Simulation summary

* Cu substituting for Ir at the Σ3 (111)[1-10] symmetric tilt grain boundary in CsCl-type IrAl, one solute atom per 0.62 nm²: r²SCAN (remark: not checked against measurements) energy change on moving the solute from a substitutional site in bulk IrAl to the most stable segregation site -0.51 eV